Ge, substitutional Bi complexed with substitutional P (BiGe–PGe), at the measured lattice, charge +1, spin 1/2, about Cs symmetry, nucleus: Ge with 4 Ge at 2.44 to 2.45 Å, 8.35 Å from the atom with the most spin, mean of 2 alike by r2SCAN on HSE06 geometries (remark: this charge is never the stable one; the isotropic part lacks core polarization) => isotropic hyperfine coupling A_iso of the ⁷³Ge nucleus -16.9 MHz, uniaxial part (A∥ − A_iso)/2 of the Ge-73 hyperfine tensor -0.76 MHz